Compound	Symmetry	System	Theory	Result	expt.
potassium electro-sodalite (K4Al3Si3O12)	-	-	DFT-r2SCAN	D_calc 2.14 g/cm³; E_compound − E_competing phases 16 meV atom⁻¹; cohesive energy 5.71 eV per atom; Fermi-level density of states 0.01 per eV per atom	-
Nb2V5CrBeB4	P4/mcc	-	DFT-r2SCAN	D_calc 6.34 g/cm³; E_compound − E_competing phases 88 meV atom⁻¹; cohesive energy 5.81 eV per atom; Fermi-level density of states 0.53 per eV per atom	-
HfMnSn2	Cmmm	spin polarization neglected	DFT-r2SCAN	D_calc 10.44 g/cm³; cohesive energy 3.96 eV per atom; Fermi-level density of states 1.216 per eV per atom	-
Os2HfGe	Fm-3m	-	r²SCAN+rVV10	D_calc 17.21 g/cm³; E_compound − E_competing phases 188 meV atom⁻¹; cohesive energy 7.31 eV per atom; Fermi-level density of states 0.02 per eV per atom	-
double perovskite Ba2CaIrO6	-	-	DFT-r2SCAN	D_calc 6.83 g/cm³; E_compound − E_competing phases -96 meV atom⁻¹; cohesive energy 5.43 eV per atom	-
Tl2SrAs2O7	R-3m	-	DFT-r2SCAN	D_calc 5.19 g/cm³; E_compound − E_competing phases 85 meV atom⁻¹; cohesive energy 4.26 eV per atom	-
CoCrF7	I4/m	-	r²SCAN+U+rVV10	D_calc 3.79 g/cm³; E_compound − E_competing phases 24 meV atom⁻¹	-
Sr4O3	P4/nmm	-	DFT-r2SCAN	D_calc 4.05 g/cm³; E_compound − E_competing phases 28 meV atom⁻¹; cohesive energy 4.77 eV per atom; Fermi-level density of states 0.19 per eV per atom	-
Co2CuGe3	P63/mcm	-	DFT-r2SCAN	D_calc 7.88 g/cm³; E_compound − E_competing phases 92 meV atom⁻¹; cohesive energy 4.14 eV per atom; Fermi-level density of states 0.55 per eV per atom	-
Li2Ni2Mo3O12	C2/c	-	r²SCAN+U	D_calc 4.45 g/cm³; E_compound − E_competing phases 66 meV atom⁻¹	Li2Ni2Mo3O12 (Pnma): density = 4.36 g/cm³ (single crystal)
CsSr4YAs4	Pmn21	-	DFT-r2SCAN	D_calc 3.91 g/cm³; E_compound − E_competing phases 131 meV atom⁻¹; cohesive energy 3.55 eV per atom	-
ZrOSe	Pnma	-	r²SCAN+rVV10	D_calc 6.29 g/cm³; E_compound − E_competing phases 102 meV atom⁻¹; cohesive energy 6.43 eV per atom	-
Ti6NH	P-31c	-	DFT-r2SCAN	D_calc 4.64 g/cm³; E_compound − E_competing phases 39 meV atom⁻¹; cohesive energy 5.02 eV per atom; Fermi-level density of states 0.73 per eV per atom	-
Nd2Cu2O5	Pbam	-	DFT-r2SCAN	D_calc 7.66 g/cm³; E_compound − E_competing phases 31 meV atom⁻¹	-
FePdF5	C2/c	-	r²SCAN+U	D_calc 4.57 g/cm³; E_compound − E_competing phases 45 meV atom⁻¹	-
Ti2CrSn4	C2/m	-	DFT-r2SCAN	D_calc 6.83 g/cm³; E_compound − E_competing phases 73 meV atom⁻¹; cohesive energy 3.84 eV per atom; Fermi-level density of states 0.48 per eV per atom	-
NbNi3Se5	Pmn21	-	r²SCAN+rVV10	D_calc 6.98 g/cm³; E_compound − E_competing phases 49 meV atom⁻¹; cohesive energy 4.43 eV per atom; Fermi-level density of states 0.41 per eV per atom	-
LiMnC	P4/nmm	-	DFT-r2SCAN	D_calc 3.74 g/cm³; E_compound − E_competing phases 90 meV atom⁻¹; cohesive energy 4.14 eV per atom; Fermi-level density of states 0.11 per eV per atom	-
GeSe3	P43	-	r²SCAN+rVV10	D_calc 4.86 g/cm³; E_compound − E_competing phases 2 meV atom⁻¹; cohesive energy 3.27 eV per atom	GeSe3 (amorphous): density = 4.355 g/cm³ (293 K)
MgTi2	I4/mmm	spin polarization neglected	DFT-r2SCAN	D_calc 3.53 g/cm³; cohesive energy 3.66 eV per atom; Fermi-level density of states 0.48 per eV per atom	-
AlCr4SiS8	Pmc21	-	r²SCAN+U	D_calc 3.21 g/cm³; E_compound − E_competing phases 37 meV atom⁻¹; Fermi-level density of states 0.26 per eV per atom	-
YZrMn2C2	P-4m2	-	r²SCAN+rVV10	D_calc 5.69 g/cm³; E_compound − E_competing phases 139 meV atom⁻¹; cohesive energy 5.83 eV per atom; Fermi-level density of states 0.35 per eV per atom	-
BaMn4O12	Im-3m	-	DFT-r2SCAN	D_calc 4.50 g/cm³; E_compound − E_competing phases 611 meV atom⁻¹; cohesive energy 4.10 eV per atom; Fermi-level density of states 0.67 per eV per atom	-
Ni2ScNbO6	P-1	-	r²SCAN+U	D_calc 5.40 g/cm³; E_compound − E_competing phases 35 meV atom⁻¹	-